DFT results

* SiO_ad → O_ad + Si_ad on the Si termination of C54-TiSi2(111): r2SCAN+rVV10//rev-vdW-DF2 (remark: the same calculation in rev-vdW-DF2 missed its lab check) activation barrier from the adsorbed reactant 0.41 eV, energy of the transition state relative to the gas-phase reactant -2.14 eV